Calculated properties

crystal & system & theory & remark & result \\
\hline
amorphous ternary oxide containing gallium and zinc in a mole ratio of 5 to 1 & metal with the most spin at an O vacancy holding one H (charge 0; with one electron trapped on metals) & r2SCAN meta-GGA & not checked against measurements; a learned potential made the glass; this method's Ga and In couplings were 30 to 70% too small in two measured radicals; the isotropic part lacks core polarization; such forms are almost never the stable ones; some sites may ionize in a larger cell; some sites aren't minima in HSE06 & isotropic ⁶⁹Ga hyperfine coupling (mean over 21 sites where that is Ga) 2226 MHz; isotropic ⁶⁹Ga hyperfine coupling (lowest of 21 sites where that is Ga) 959 MHz; isotropic ⁶⁹Ga hyperfine coupling (highest of 21 sites where that is Ga) 4788 MHz; scatter (1σ) of the isotropic ⁶⁹Ga hyperfine coupling (over 21 sites where that is Ga) 1128 MHz; isotropic ⁶⁹Ga hyperfine coupling (mean over the 13 sites where it's bonded to 3 O) 2181 MHz; isotropic ⁶⁹Ga hyperfine coupling (mean over the 4 sites where it's bonded to 3 O and 1 H) 2166 MHz \\
non-crystalline Ga2O3 & Ga atom (neighbours O at 1.85, 1.88 and 1.89 Å; H at 2.06 Å; nearest metal Ga at 2.71 Å; 1.79 Å from the defect) with the most spin in its sphere at an O vacancy holding one H (charge 0; as H on metal; the missing O was bonded to 3 Ga; nearest metals Ga at 1.6 Å, Ga at 1.8 Å, Ga at 2.0 Å, Ga at 3.2 Å and Ga at 3.4 Å) & HSE06 on r2SCAN geometries & not checked against measurements; a learned potential made the glass; this method's Ga and In couplings were 30 to 70% too small in two measured radicals; the isotropic part lacks core polarization; this form is never the stable one in HSE06 & isotropic ⁶⁹Ga hyperfine coupling 1272 MHz; principal ⁶⁹Ga hyperfine value (smallest in size) 1227 MHz; principal ⁶⁹Ga hyperfine value (middle in size) 1228 MHz; principal ⁶⁹Ga hyperfine value (largest in size) 1363 MHz \\
non-crystalline InGaZnO4 & Ga atom (neighbours O at 1.82, 1.88 and 1.88 Å; nearest metal Zn at 2.84 Å; 1.64 Å from the defect) with the most spin in its sphere at an O vacancy (charge +1; the missing O was bonded to 1 Ga and 3 Zn; nearest metals Ga at 1.6 Å, Zn at 2.0 Å, Zn at 2.7 Å, Zn at 2.8 Å and Ga at 3.6 Å) & LAK on r2SCAN geometries & not checked against measurements; a learned potential made the glass; the isotropic part lacks core polarization; this form is never the stable one in HSE06 & isotropic ⁶⁹Ga hyperfine coupling 2057 MHz; principal ⁶⁹Ga hyperfine value (smallest in size) 1972 MHz; principal ⁶⁹Ga hyperfine value (middle in size) 1974 MHz; principal ⁶⁹Ga hyperfine value (largest in size) 2225 MHz \\
amorphous In-Ga oxide (In:Ga = 1:5) & Ga atom (neighbours O at 1.83, 1.88, 1.97, 2.01 and 2.04 Å; H at 2.05 Å; nearest metal Ga at 2.98 Å; 2.03 Å from the defect) at an O vacancy holding one H (charge 0; as H on metal; the missing O was bonded to 3 Ga; nearest metals Ga at 1.8 Å, Ga at 2.0 Å, Ga at 2.7 Å, Ga at 3.1 Å and Ga at 3.4 Å) & HSE06 on r2SCAN geometries & not checked against measurements; a learned potential made the glass; this method's Ga and In couplings were 30 to 70% too small in two measured radicals; the isotropic part lacks core polarization; this form is never the stable one in HSE06 & isotropic ⁶⁹Ga hyperfine coupling 86.0 MHz; principal ⁶⁹Ga hyperfine value (smallest in size) 81.0 MHz; principal ⁶⁹Ga hyperfine value (middle in size) 82.0 MHz; principal ⁶⁹Ga hyperfine value (largest in size) 95.0 MHz \\
amorphous ternary oxide containing gallium and zinc in a mole ratio of 1 to 1 & Ga atom (neighbours O at 1.85, 1.91 and 1.92 Å; nearest metal Ga at 2.91 Å; 1.83 Å from the defect) with the most spin in its sphere at an O vacancy (charge +1; the missing O was bonded to 1 Ga and 3 Zn; nearest metals Ga at 1.8 Å, Zn at 2.1 Å, Zn at 2.7 Å, Ga at 2.8 Å and Zn at 3.1 Å) & r2SCAN meta-GGA & not checked against measurements; a learned potential made the glass; this method's Ga and In couplings were 30 to 70% too small in two measured radicals; the isotropic part lacks core polarization; this form is never the stable one in HSE06 & isotropic ⁶⁹Ga hyperfine coupling 2921 MHz; principal ⁶⁹Ga hyperfine value (smallest in size) 2841 MHz; principal ⁶⁹Ga hyperfine value (middle in size) 2844 MHz; principal ⁶⁹Ga hyperfine value (largest in size) 3078 MHz \\
amorphous indium gallium zinc oxide with an atomic ratio of In:Ga:Zn = 1:3:6 & Ga atom (neighbours O at 1.89, 1.90, 1.92 and 1.92 Å; nearest metal Zn at 2.88 Å; 1.65 Å from the defect) at an O vacancy (charge +1; the missing O was bonded to 1 In, 2 Ga and 1 Zn; nearest metals Ga at 1.7 Å, Zn at 1.9 Å, In at 2.5 Å, Ga at 2.7 Å and Ga at 3.0 Å) & r2SCAN meta-GGA & not checked against measurements; a learned potential made the glass; it may ionize in a larger cell; this method's Ga and In couplings were 30 to 70% too small in two measured radicals; the isotropic part lacks core polarization; this form is never the stable one in HSE06 & isotropic ⁶⁹Ga hyperfine coupling 449 MHz; principal ⁶⁹Ga hyperfine value (smallest in size) 434 MHz; principal ⁶⁹Ga hyperfine value (middle in size) 436 MHz; principal ⁶⁹Ga hyperfine value (largest in size) 478 MHz \\